At the HSE level, Ge1 Sc1 Te3 (No. 162) shows a calculated Eg^dir of 1.46 eV and a calculated fundamental gap including spin–orbit effects of 0.74 eV.